Calculated properties

* BaSn2Te3 [Pmc2_1, no. 26], neutral barium vacancy, 24-atom cell, μi = μi(pure element): MS1 (remark: doubtful: it includes the strain energy of another functional's geometry) formation energy E_f 4.40 eV
* AsGa4NP2 [Pmm2, no. 25], neutral phosphorus-on-nitrogen antisite, 32-atom cell, μi = μi(pure element): r2SCAN+SOC formation energy E_f -1.04 eV
* Ba3O5V [I4/mcm, no. 140], neutral barium vacancy (10-fold site), 36-atom cell, μi = μi(pure element): r2SCAN formation energy E_f 2.59 eV
* Al6Au2Pd [C2/m, no. 12], neutral gold vacancy, 45-atom cell, μi = μi(pure element): LDA (remark: doubtful: it includes the strain energy of another functional's geometry) formation energy E_f 2.93 eV
* ordered Ba0.5Sr0.5Zn [P4/mmm, no. 123], neutral barium interstitial, 32-atom cell, μi = μi(pure element): PBEsol formation energy E_f 1.62 eV
* MgSc2Sn2 [P4/mbm, no. 127], neutral scandium-on-tin antisite, 30-atom cell, μi = μi(pure element): PBEsol formation energy E_f 2.29 eV
* PdRuV6 [Pm-3, no. 200], neutral vanadium-on-ruthenium antisite, 32-atom cell, μi = μi(pure element): PBEsol formation energy E_f 0.95 eV
* La4Ni3Sb8 [Fmm2, no. 42], neutral nickel vacancy (site 1 of 2), 30-atom cell, μi = μi(pure element): HSE06 (remark: doubtful: it includes the strain energy of another functional's geometry) formation energy E_f 0.61 eV
* La6Ga2NO [Fm-3m], neutral La vacancy, 30-atom cell, from the pure elements: r2SCAN+D3(BJ)-ATM (remark: doubtful: it includes the strain energy of another functional's geometry) formation energy E_f 1.62 eV
* C3N3NbTi5 [P3m1, no. 156], neutral titanium-on-niobium antisite, 48-atom cell, μi = μi(pure element): PET-MAD-S 1.6 (machine-learned potential) formation energy E_f -1.32 eV
* Bi2CaO6Zr [R3, no. 146], neutral bismuth vacancy (site 1 of 2), 30-atom cell, μi = μi(pure element): PBEsol formation energy E_f 4.97 eV
* Al3Co2Ti3 [P-62m, no. 189], neutral titanium-on-cobalt antisite, 24-atom cell, μi = μi(pure element): PBEsol formation energy E_f 2.27 eV
* Hf3S5Te [P31m, no. 157], neutral tellurium-on-sulfur antisite (site 1 of 2), 27-atom cell, μi = μi(pure element): optB88-vdW (remark: doubtful: it includes the strain energy of another functional's geometry) formation energy E_f 1.70 eV
* Al3N2As [P63mc], neutral H interstitial, 48-atom cell, from the pure elements: HSE06 (remark: doubtful: it includes the strain energy of another functional's geometry) formation energy E_f 0.48 eV
* CaSSeSr [R3m, no. 160], neutral selenium vacancy, 28-atom cell, μi = μi(pure element): HSE06 formation energy E_f 4.91 eV
* Hg3MgS6Zn2 [Cm, no. 8], neutral sulfur vacancy (next to 3 Hg and 1 Zn), 36-atom cell, μi = μi(pure element): WC (remark: doubtful: it includes the strain energy of another functional's geometry) formation energy E_f 2.79 eV
* Hg2Zn5S4Se3 [Cm], neutral S vacancy (site 2 of 4), 42-atom cell, from the pure elements: MACE-MPA-0+D3(BJ) (machine-learned potential) formation energy E_f 3.92 eV
* AlIn4P2Sb3 [P1, no. 1], neutral phosphorus vacancy (next to 4 In), 30-atom cell, μi = μi(pure element): HSE06 (remark: doubtful: it includes the strain energy of another functional's geometry) formation energy E_f 2.57 eV
* Te2Y [P4/nmm, no. 129], neutral interstitial nitrogen, 24-atom cell, Y-rich growth conditions: HSE06 (remark: doubtful: it includes the strain energy of another functional's geometry) formation energy E_f 4.09 eV
* Mg5Zn4Al4 [P-1], neutral Mg vacancy (4-fold site), 26-atom cell, from the pure elements: LDA (remark: doubtful: it includes the strain energy of another functional's geometry) formation energy E_f 1.24 eV
* Mg3Y3AgCuZn [P-6], neutral Zn interstitial, 27-atom cell, from the pure elements: HSE06 (remark: doubtful: it includes the strain energy of another functional's geometry) formation energy E_f 0.73 eV
* Br6Cu2Sn, neutral bromine vacancy in a sheet, 36-atom cell, μi = μi(pure element): HSE06 (remark: doubtful: it includes the strain energy of another functional's geometry) formation energy E_f 1.51 eV
* AlB2-type thorium disilicide, neutral silicon interstitial, 24-atom cell, Si-rich growth conditions: PET-MAD-S 1.6 (machine-learned potential) formation energy E_f 2.88 eV
* OZr4 [Pm-3m, no. 221], neutral zirconium vacancy (14-fold site), 40-atom cell, O-rich growth conditions: r2SCAN formation energy E_f 1.00 eV
* NbW4AlN6 [P3m1], neutral Al-on-W antisite (site 3 of 4), 48-atom cell, from the pure elements: HSE06 (remark: doubtful: it includes the strain energy of another functional's geometry) formation energy E_f -1.10 eV
* O3SiSn [R-3, no. 148], neutral tin vacancy, 30-atom cell, μi = μi(pure element): r2SCAN+rVV10 (remark: doubtful: it includes the strain energy of another functional's geometry) formation energy E_f 5.61 eV
* CaLa2Pt2 [P4/mbm, no. 127], neutral platinum vacancy, 30-atom cell, μi = μi(pure element): PBEsol formation energy E_f 2.43 eV
* AsGa4N2P [Pm, no. 6], neutral phosphorus vacancy, 32-atom cell, μi = μi(pure element): HSE06 (remark: doubtful: it includes the strain energy of another functional's geometry) formation energy E_f 0.96 eV
* TaNbRu4Co2 [P4/mmm], neutral Co-on-Ru antisite, 32-atom cell, from the pure elements: r2SCAN+rVV10 (remark: doubtful: it includes the strain energy of another functional's geometry) formation energy E_f 0.38 eV
* Mo5W2 [I4/mmm, no. 139], neutral tungsten vacancy, 35-atom cell, Mo-rich growth conditions: HSE06 (remark: doubtful: it includes the strain energy of another functional's geometry) formation energy E_f 3.78 eV
* RbScGeCl6 [P312], neutral Cl vacancy, 27-atom cell, from the pure elements: WC (remark: doubtful: it includes the strain energy of another functional's geometry) formation energy E_f 3.48 eV
* hcp hafnium, neutral interstitial nitrogen, 36-atom cell, μi = μi(pure element): PET-OMAD-S (machine-learned potential) formation energy E_f -4.06 eV